When the (11-20) face of BAlP2 [R3m] (3.5-Å-thick slab) is calculated with DFT (PBEsol), the mean distance to the nearest neighbour is 1.982 Å, the distance between the film's outermost nuclei is 2.525 Å and the shortest distance between two atoms is 1.858 Å.

When the (001) surface of GdGaO3 [C2/m] (5.8 Å film) is calculated with DFT (PBEsol), the mean distance to the nearest neighbour is 1.912 Å, the distance between the film's outermost nuclei is 4.982 Å and the shortest distance between two atoms is 1.776 Å.